First-principles data

crystal; system; theory; remark; result
Se-doped InP (F-43m, 6.1×10²⁰ cm⁻³, 3.12% of P sites substituted); periodic impurity array (q = 0), undoped r2SCAN+rVV10 latt. params., w/o SOC; r2SCAN; "not checked against measurements; the sampled k-points may miss some valleys"; Fermi level above the conduction band edge 0.939 eV
Si3Ge (space group P-4m2) with 4.17% of the Si atoms replaced by As (1.5×10²¹ cm⁻³); ordered alloy, periodic array of neutral dopants, site beside 2 Si and 2 Ge, at the undoped r2SCAN lattice, site symmetry mm2, no spin-orbit coupling; LAK on r2SCAN geometries; "not checked against measurements; another form is close in energy, and other methods may prefer it"; "Fermi level above the conduction band edge (undoped host with as many electrons in rigid bands) 0.499 eV; density of states at the Fermi level (undoped host with as many electrons in rigid bands) 7.3e+21 per eV per cm³"
GaAs (F-43m) with Te on 3.12% of the As sites (6.9×10²⁰ cm⁻³); periodic array of neutral dopants, at the undoped r2SCAN lattice, no spin-orbit coupling; LAK on r2SCAN geometries; "not checked against measurements; the sampled k-points may miss some valleys"; Fermi level above the conduction band edge 0.575 eV
ZnO:Al (P63mc, [Al] = 1.2×10²¹ cm⁻³, 2.78% of Zn sites); regularly spaced neutral dopants, constrained to the pristine r2SCAN cell, no SO coupling; HSE06 on r2SCAN geometries; not checked against measurements; Fermi level above the conduction band edge (undoped host with as many electrons in jellium) 1.214 eV
InP (F-43m) with S on 1.56% of the P sites (3.1×10²⁰ cm⁻³); periodic array of neutral dopants, at the undoped r2SCAN+rVV10 lattice, no spin-orbit coupling; TASK on r2SCAN geometries; not checked against measurements; "Fermi level above the conduction band edge (undoped host with as many electrons in rigid bands) 0.641 eV; density of states at the Fermi level (undoped host with as many electrons in rigid bands) 2.7e+21 per eV per cm³"
Bi-doped SiGe (F-43m, 8.7×10²⁰ cm⁻³, 3.7% of Si sites substituted); chemically ordered alloy, periodic neutral impurities, r2SCAN lattice of the undoped host, spin-orbit coupling neglected; LAK on r2SCAN geometries; not checked against measurements; "Fermi level above the conduction band edge (undoped host with as many electrons in rigid bands) 0.252 eV; density of states at the Fermi level (undoped host with as many electrons in rigid bands) 5.5e+21 per eV per cm³"
tin-doped P6₃mc GaN with 2.08% substitution on the gallium sublattice (9.2×10²⁰ dopant atoms/cm³); regularly spaced neutral dopants, constrained to the pristine r2SCAN cell, no SO coupling; LAK on r2SCAN geometries; not checked against measurements; Fermi level above the conduction band edge (undoped host with as many electrons in jellium) 1.137 eV
germanium-doped P6₃mc ZnO with 2.08% substitution on the zinc sublattice (8.8×10²⁰ dopant atoms/cm³); regularly spaced neutral dopants, constrained to the pristine r2SCAN cell, no SO coupling; r2SCAN; not checked against measurements; "Fermi level above the conduction band edge (undoped host with as many electrons in rigid bands) 1.471 eV; density of states at the Fermi level (undoped host with as many electrons in rigid bands) 2.6e+21 per eV per cm³"
Bi-substituted Si (Fd-3m, dopant site fraction 3.12%, dopant density 1.5×10²¹ cm⁻³); regularly spaced neutral dopants, constrained to the pristine r2SCAN cell, no SO coupling; HSE06 on r2SCAN geometries; not checked against measurements; Fermi level above the conduction band edge (undoped host with as many electrons in jellium) 0.363 eV
Sb-doped SiGe (F-43m, 2.2×10²⁰ cm⁻³, 0.926% of Si sites substituted); chemically ordered alloy, periodic neutral impurities, r2SCAN lattice of the undoped host, spin-orbit coupling neglected; TASK on r2SCAN geometries; not checked against measurements; Fermi level above the conduction band edge (undoped host with as many electrons in jellium) 0.103 eV
Si3Ge (P-4m2) with Sb on 2.08% of the Si sites (7.5×10²⁰ cm⁻³); ordered alloy, periodic array of neutral dopants, site beside 2 Si and 2 Ge, at the undoped r2SCAN lattice, site symmetry mm2, no spin-orbit coupling; r2SCAN; "not checked against measurements; another form is close in energy, and other methods may prefer it"; "Fermi level above the conduction band edge (undoped host with as many electrons in rigid bands) 0.403 eV; density of states at the Fermi level (undoped host with as many electrons in rigid bands) 4.2e+21 per eV per cm³"
InGaZnO4 (R3m) with Hf on 6.25% of the Zn sites (7.7×10²⁰ cm⁻³); crystal with Ga and Zn in separate layers, periodic array of neutral dopants, at the undoped r2SCAN lattice, no spin-orbit coupling; TASK on r2SCAN geometries; not checked against measurements; "Fermi level above the conduction band edge (undoped host with as many electrons in rigid bands) 1.326 eV; density of states at the Fermi level (undoped host with as many electrons in rigid bands) 2.2e+21 per eV per cm³"
SiGe (F-43m) with P on 0.926% of the Si sites (2.2×10²⁰ cm⁻³); ordered alloy, periodic array of neutral dopants, at the undoped r2SCAN lattice, no spin-orbit coupling; r2SCAN; not checked against measurements; "Fermi level above the conduction band edge (undoped host with as many electrons in rigid bands) 0.105 eV; density of states at the Fermi level (undoped host with as many electrons in rigid bands) 3.1e+21 per eV per cm³"
ZnO:Ga (P63mc, [Ga] = 2.6×10²¹ cm⁻³, 6.25% of Zn sites); regularly spaced neutral dopants, constrained to the pristine r2SCAN cell, no SO coupling; TASK on r2SCAN geometries; not checked against measurements; Fermi level above the conduction band edge 1.724 eV
heavily Si-doped In2O3 (Ia-3) with 3.12% substitution on the In sublattice (9.5×10²⁰ cm⁻³); periodically repeated neutral dopants, site with 6 O neighbors and point symmetry -3, r2SCAN lattice constants of the pristine host, no SOC; r2SCAN; "not checked against measurements; another form is close in energy, and other methods may prefer it"; Fermi level above the conduction band edge 1.201 eV
3C-SiC (space group F-43m) with 0.926% of the C atoms replaced by Bi (4.5×10²⁰ cm⁻³); regularly spaced neutral dopants, constrained to the pristine r2SCAN cell, no SO coupling; TASK on r2SCAN geometries; "not checked against measurements; the Fermi level is uncertain"; Fermi level above the conduction band edge 0.231 eV
InAs (F-43m) with Ge on 3.12% of the In sites (5.6×10²⁰ cm⁻³); periodic array of neutral dopants, at the undoped r2SCAN+rVV10 lattice, no spin-orbit coupling; r2SCAN; not checked against measurements; "Fermi level above the conduction band edge (undoped host with as many electrons in rigid bands) 1.313 eV; density of states at the Fermi level (undoped host with as many electrons in rigid bands) 3.1e+21 per eV per cm³"
silicon-doped P6₃mc GaN with 1.39% substitution on the gallium sublattice (6.1×10²⁰ dopant atoms/cm³); regularly spaced neutral dopants, constrained to the pristine r2SCAN cell, no SO coupling; LAK on r2SCAN geometries; not checked against measurements; Fermi level above the conduction band edge 0.924 eV
Bi-doped 3C-SiC (F-43m) with 3.7% of the C sites substituted (1.8×10²¹ cm⁻³); regularly spaced neutral dopants, constrained to the pristine r2SCAN cell, no SO coupling; HSE06 on r2SCAN geometries; not checked against measurements; Fermi level above the conduction band edge (undoped host with as many electrons in jellium) 0.745 eV
R3m InGaZnO4 with 25% of the Zn atoms replaced by Sc (3.1×10²¹ cm⁻³); crystalline, Ga and Zn in distinct layers, ordered neutral dopants, lattice constants fixed at pristine r2SCAN values, SOC neglected; HSE06 on r2SCAN geometries; not checked against measurements; Fermi level above the conduction band edge (undoped host with as many electrons in jellium) 2.116 eV
2H-WS2 (P63/mmc) substitutionally doped with chlorine to 7.7×10²⁰ cm⁻³ (2.08% of the sulfur sites); bulk layered structure, periodically repeated neutral impurities, r2SCAN+rVV10 lattice of the pure host, spin-orbit coupling not included; r2SCAN on r2SCAN+rVV10 geometries; "not checked against measurements; the sampled k-points may miss some valleys"; Fermi level above the conduction band edge (undoped host with as many electrons in jellium) 0.162 eV
R3m InGaZnO4 with 6.25% of the O atoms replaced by F (3.1×10²¹ cm⁻³); crystal with Ga and Zn in separate layers, periodic array of neutral dopants, site beside 1 Ga and 3 Zn, at the undoped r2SCAN lattice, site symmetry 3m, no spin-orbit coupling; r2SCAN; "not checked against measurements; another form is close in energy, and other methods may prefer it"; Fermi level above the conduction band edge (undoped host with as many electrons in jellium) 1.997 eV
R3m InGaZnO4 with 11.1% of the In atoms replaced by Hf (1.4×10²¹ cm⁻³); Ga/Zn layer-ordered crystal, periodic neutral dopants on Cs sites, pristine r2SCAN cell, no SOC; TASK on r2SCAN geometries; "not checked against measurements; another form is close in energy, and other methods may prefer it"; Fermi level above the conduction band edge 1.210 eV
Si3Ge (P-4m2) with Bi on 2.08% of the Si sites (7.5×10²⁰ cm⁻³); ordered alloy, periodic array of neutral dopants, site beside 2 Si and 2 Ge, at the undoped r2SCAN lattice, site symmetry mm2, no spin-orbit coupling; HSE06 on r2SCAN geometries; "not checked against measurements; another form is close in energy, and other methods may prefer it; the sampled k-points may miss some valleys"; Fermi level above the conduction band edge (undoped host with as many electrons in jellium) 0.409 eV
β-Ga2O3 (C2/m) with Si on 8.33% of the Ga sites (3.2×10²¹ cm⁻³); periodic array of neutral dopants, site beside 4 O, at the undoped r2SCAN lattice, no spin-orbit coupling; TASK on r2SCAN geometries; not checked against measurements; "Fermi level above the conduction band edge (undoped host with as many electrons in rigid bands) 1.813 eV; density of states at the Fermi level (undoped host with as many electrons in rigid bands) 3.6e+21 per eV per cm³"
GaAs (F-43m) with S on 6.25% of the As sites (1.4×10²¹ cm⁻³); periodic array of neutral dopants, at the undoped r2SCAN lattice, no spin-orbit coupling; TASK on r2SCAN geometries; "not checked against measurements; the sampled k-points may miss some valleys"; Fermi level above the conduction band edge (undoped host with as many electrons in jellium) 0.802 eV
Bi-doped 3C-SiC (F-43m) with 3.12% of the C sites substituted (1.5×10²¹ cm⁻³); regularly spaced neutral dopants, constrained to the pristine r2SCAN cell, no SO coupling; LAK on r2SCAN geometries; not checked against measurements; Fermi level above the conduction band edge (undoped host with as many electrons in jellium) 0.631 eV
silicon-doped P6₃mc ZnO with 2.08% substitution on the zinc sublattice (8.8×10²⁰ dopant atoms/cm³); regularly spaced neutral dopants, constrained to the pristine r2SCAN cell, no SO coupling; LAK on r2SCAN geometries; not checked against measurements; Fermi level above the conduction band edge (undoped host with as many electrons in jellium) 1.442 eV
R3m InGaZnO4 with 11.1% of the Zn atoms replaced by Ge (1.4×10²¹ cm⁻³); crystalline, Ga and Zn in distinct layers, ordered neutral dopants, lattice constants fixed at pristine r2SCAN values, SOC neglected; TASK on r2SCAN geometries; not checked against measurements; Fermi level above the conduction band edge 1.785 eV
InP (F-43m) with Sn on 3.7% of the In sites (7.3×10²⁰ cm⁻³); periodic array of neutral dopants, at the undoped r2SCAN+rVV10 lattice, no spin-orbit coupling; r2SCAN; "not checked against measurements; the sampled k-points may miss some valleys"; Fermi level above the conduction band edge (undoped host with as many electrons in jellium) 0.945 eV
Ge:Te (Fd-3m, [Te] = 3.4×10²⁰ cm⁻³, 0.781% of Ge sites); periodic arrangement of neutral dopant atoms, undoped bulk r2SCAN cell dimensions, without spin-orbit coupling, E_CBM evaluated at L; HSE06 on r2SCAN geometries; "not checked against measurements; the band is ill-defined, so it's taken as rigid; dopant states pin the Fermi level, so the carrier count is an estimate"; Fermi level above the conduction band edge 0.381 eV
GaN:Sn (P63mc, [Sn] = 1.2×10²¹ cm⁻³, 2.78% of Ga sites); regularly spaced neutral dopants, constrained to the pristine r2SCAN cell, no SO coupling; LAK on r2SCAN geometries; not checked against measurements; Fermi level above the conduction band edge (undoped host with as many electrons in jellium) 1.304 eV